Computed values

β-Co (110), thickness t = 3.7 Å
functional: SevenNet-0 (machine-learned potential)
γ_surf: 2.58 J m⁻²
experiment: Co (Fm-3m): mean surface energy 2.282 J/m² (high temperature, near melting point)

MgZr2TiBi2 (Immm), (100) surface, 8.3 Å film
functional: GGA-PBE
γ_surf: 0.89 J m⁻²

TiZrCN (110) (P4/mmm, #123), thickness t = 6.7 Å
functional: GGA-PBEsol
γ_surf: 1.40 J m⁻²

LaH2F (P6/mmm), (11-20) surface, 4.1 Å film
functional: PET-OMat-S (machine-learned potential)
γ_surf: 0.45 J m⁻²

In3P2As (11-20) (P3m1, #156), thickness t = 6.2 Å
functional: r2SCAN meta-GGA
γ_surf: 0.70 J m⁻²

Si2CN4 (100) (Aea2, #41), thickness t = 5.5 Å
functional: GGA-PBEsol
γ_surf: 1.32 J m⁻²

MgZnO2 (11-20) (R-3m, #166), thickness t = 9.0 Å
functional: GGA-PBEsol
γ_surf: 1.89 J m⁻²

TaNbSb2 (Imm2), (010) surface, 9.3 Å film
functional: MS2
remark: doubtful: it includes the strain energy of another functional's geometry
γ_surf: 2.02 J m⁻²

Ge2SiC3 (Cm), (010) surface, 6.4 Å film
functional: DFT-LDA
remark: doubtful: it includes the strain energy of another functional's geometry
γ_surf: 1.49 J m⁻²

ThCoGa4 (110) (Cmcm, #63), thickness t = 11.9 Å
functional: GGA-PBEsol
γ_surf: 1.49 J m⁻²

Ta5NbN6 (10-10) (P-62m, #189), thickness t = 4.5 Å
functional: MACE-MPA-0 (machine-learned potential)
γ_surf: 2.50 J m⁻²

CoAg (10-10) (R-3m, #166), thickness t = 4.7 Å
functional: EAM (force field)
γ_surf: 1.30 J m⁻²